{"formula": "TiNb2WC2", "sg": "Pm", "case": "neutral interstitial Ti (Ti(i)), 24-atom supercell", "xc": "HSE", "electronic density of states near the Fermi level (within about 0.4 eV) [states/eV per atom]": 0.336}
{"formula": "LaGaAl", "sg": "P63/mmc", "xc": "GGA-PBEsol", "electronic density of states near the Fermi level (within about 0.4 eV) [states/eV per atom]": 0.690}
{"formula": "BaSi2", "sg": "P6/mmm", "case": "Mg replacing Si (Mg(Si)), on 1 of 24 sublattice sites", "xc": "r2SCAN-L", "remark": "doubtful: the cells may differ in a second way, such as a distortion that only some of them made, so their differences needn't come from the stated change", "electronic density of states near the Fermi level (within about 0.4 eV) [states/eV per atom]": 0.477}
{"formula": "MgLaCu", "sg": "P-62m", "xc": "N12", "electronic density of states near the Fermi level (within about 0.4 eV) [states/eV per atom]": 0.964}
{"formula": "LiBi", "sg": "P4/mmm", "case": "Sn substituting for Bi, 1 in 16", "xc": "GGA-PBEsol", "electronic density of states near the Fermi level (within about 0.4 eV) [states/eV per atom]": 0.332}
{"formula": "Mg3Ga", "sg": "P-6m2", "case": "neutral Ga vacancy (V(Ga)), 48-atom supercell", "xc": "HSE", "electronic density of states near the Fermi level (within about 0.4 eV) [states/eV per atom]": 0.337}
{"formula": "IrRh2S8", "sg": "P-1", "xc": "r²SCAN", "electronic density of states near the Fermi level (within about 0.4 eV) [states/eV per atom]": 0.357, "ΔE_mix vs. R-3 Ir3S8 and R-3 Rh3S8 [meV atom⁻¹]": 3.623}
{"formula": "Ca4Cu8SiGeAs6", "sg": "I-42m", "xc": "HSE", "electronic density of states near the Fermi level (within about 0.4 eV) [states/eV per atom]": 0.212, "ΔE_mix vs. P-4m2 Ca2Cu4GeAs3 and P-4m2 Ca2Cu4SiAs3 [meV atom⁻¹]": -0.796}